Simulation summary

We ran r²SCAN on W on Hf's site in HfZrO4 in Pc (net spin 1 μB at charge -5 and 0 μB at charge -6) (remark: one charge is never the lowest (negative U); the same atoms are lower as another defect; an unsure charge correction; one charge would lose its carrier to a band; such values missed their lab check) and found that its E_rel (q = -5, from the q = -6 geometry) is 0.98 eV, its electron–phonon coupling strength (Huang–Rhys factor) in charge state -5, from the geometry of charge state -6 is 42, its effective phonon frequency ħΩ for charge state -5 in the -5/-6 configuration coordinate diagram is 18 meV and its effective phonon frequency ħΩ for charge state -6 in the -5/-6 configuration coordinate diagram is 27 meV. We ran PBEsol on manganese at the coincidence-lattice interface of copper (111) with the nitrogen-terminated (111) face of TiN (area per solute 0.66 nm², supercell with 4:3 surface cells, rotation angle 30°, in-plane strains in TiN of -2.4% and -2.4%) (remark: the same calculation in r2SCAN missed its lab check; an idealized interface, with no sites tried inside the TiN) and found that its Rice-Wang embrittlement energy per solute atom, signed negative for embrittlers and positive for cohesion enhancers, solute ending up on the TiN fracture surface is -0.96 eV. We ran optB88-vdW//rev-vdW-DF2 on SiCl₃CH₃ adsorbed on C49 TiSi₂(021) with Si termination (a < c < b setting) (remark: the same calculation in rev-vdW-DF2 missed its lab check) and found that its adsorption energy E_ads (negative = bound) is -0.49 eV and its ΔE_form (ref. CH₄(g), SiH₄(g), HCl(g), H₂(g)) is -2.95 eV. When the aqueous conversion of [Bi(C6H5O7)(H2O)4] (capped trigonal prismatic, singlet, ligand bound by 1 alcohol O and 2 carboxyl O, protonated at carboxyl O) to [Bi(C6H5O7)(H2O)2] (square pyramidal, singlet, ligand bound by 1 alcohol O and 2 carboxyl O, protonated at carboxyl O) (balanced by liquid water; ligand, in any protonation state: citrate) is calculated with ωB97M-V/SMD//B3LYP-D4 with 12 explicit outer waters and a learned potential's vibrations (remark: not checked against measurements; unsure by about 10 kJ/mol), the change in standard Gibbs free energy at 25 °C is 6.0 kJ/mol. When one Ga atom on free-standing monolayer 1H-WSe2 with two Se vacancies, one in each face and as close as they can be is calculated with HSE06+rVV10 on r2SCAN+rVV10 geometries (remark: not checked against measurements), the ΔE‡ for passage through the sheet, relative to the landing site is 2.20 eV. We ran PBEsol on the Σ67 (337)[1-10] symmetric tilt grain boundary in rock-salt ZrN (remark: not checked against measurements; a lower structure may exist; may depend on the cell's size) and found that its interfacial work of separation is 2.80 J m⁻². When an N atom (bonded to 3 Rh of the surface) of reacted NF3 (split into N (on Rh) and 3 × F (on Rh)) on bare Rh(111) (coverage 1.01 per nm²) is calculated with PBEsol ΔSCF on r2SCAN+rVV10 geometries (remark: not checked against measurements; other products may be lower), the nitrogen 1s core-electron binding energy shift (ΔCEBE) from N bonded to 3 F in gaseous NF₃, after addition of the work function of the surface without adsorbate is -11.20 eV. When Cp adsorbed on Mo(110) is calculated with RPBE//rev-vdW-DF2 (remark: the same calculation in rev-vdW-DF2 missed its lab check), the formation energy ΔEf with respect to gaseous CH₄ and H₂ is 5.33 eV. When Rh(CH₃NC(CH₃)NCH₂)(CO)₂* on Al–Rh-terminated RhAl(110) is calculated with r2SCAN+rVV10//rev-vdW-DF2 (remark: the same calculation in rev-vdW-DF2 missed its lab check; some starts fell apart, so it may be short-lived), the ΔE_form, energy zero set by solid Rh and CH₄, NH₃, H₂O and H₂ gases is 7.32 eV. When the second transition state in the aqueous cleavage of the Si-C bond of Si(OH)3-CH2SiH3 (a cluster model of SiC or SiCO) by NH2O⁻ (3 further explicit waters, etchant at 1 mol/L, associative path; at this point: Si-C breaks and H transfer) is calculated with ωB97M-V/SMD//B3LYP-D4, the Si-C WBO (bond to leaving group) is 0.18, the IAO partial charge of the central Si is 1.88 e and the IAO atomic charge on the departing C atom is -1.23 e. When isolated Sr atom on suspended pristine single-layer h-BN is calculated with RPBE on r2SCAN+rVV10 geometries (remark: the same calculation in r2SCAN+rVV10 missed its lab check), the −ΔE_ads at the most stable site, relative to the free atom is -0.13 eV and the transition-state energy relative to the isolated atom, for passage through the sheet is 8.88 eV. We ran rev-vdW-DF2 with HSE06 band edges on Zn on Ge's site in alpha-GeTe in R3m (with the pure elements as reservoirs) (remark: not checked against measurements) and found that its defect formation energy at mid-gap is -0.05 eV and its thermodynamically stable charge state at EF = E_VBM + Eg/2 is 0.00 e.